First-principles data

| Compound | Symmetry | Functional | Result |
|---|---|---|---|
| Pt5AgP | P4/mmm | r2SCAN | cell volume per atom 15.5 A^3/atom |
| C13H11Cl2N2Sb | P21/m | HSE06 | theoretical smallest direct gap 2.95 eV; theoretical band gap in the presence of spin-orbit coupling 2.90 eV; theoretical lowest direct bandgap including spin-orbit interaction 2.95 eV |
| IrPtB | P21/m | r2SCAN | unscreened intraband plasma energy 6.63 eV; smallest principal Drude plasma energy ħω_p 6.23 eV; −Re(ε)/Im(ε) at a wavelength of 633 nm 0.61; total solar absorptance of an opaque surface 30 %; light transmittance τv of a 10 nm layer 27 %; hyperbolic window width 0.00 eV |
| filled skutterudite GdFe4P12 | - | r2SCAN | mean Bader basin volume V_Bader of Gd 15.3 Å³; mean Bader basin volume V_Bader of Fe 10.0 Å³; mean Bader basin volume V_Bader of P 14.9 Å³ |